* AlClI* on Al-terminated θ-CuAl2(001): rev-vdW-DF2 shortest adsorbate-surface Al-Al bond length 2.58 Å, nearest-neighbour I_ads–Al_surf distance 2.82 Å, adsorbate Al–Cl bond length 2.14 Å, adsorbate Al–I bond length 2.70 Å